Mg2GeSiP4 (I-4) | PBEsol (remark: doubtful) | low-frequency dielectric constant 12
GaAl2As2Sb (Cm) | PBEsol (remark: doubtful) | low-frequency dielectric constant 14
Mg4Cd2TeSe5 (P1) | PBEsol | low-frequency dielectric constant 8
RbHS (I4/m), on the lattice of CsHS | r2SCAN | low-frequency dielectric constant 11
ZnIn2GeO6 (R-3) | PBEsol | low-frequency dielectric constant 19
Rb2GeAs2 (Ibam) | PBEsol (remark: doubtful) | low-frequency dielectric constant 12
FrBiF6 (R-3) | SOGGA | low-frequency dielectric constant 6
Be2HgZnSe4 (Cm), under +3.6% shear between [100] and [010] | r2SCAN | low-frequency dielectric constant 11
K2NaInI4 (P2/m), -0.75% uniaxial strain along [010] | PBEsol | low-frequency dielectric constant 9
LiN3 (C2/m) | PBEsol | low-frequency dielectric constant 9
Na4LiI5 (R-3m) | PBEsol | low-frequency dielectric constant 9
Rb2Cd2F4BrCl (I4mm) | r2SCAN+D4 | low-frequency dielectric constant 5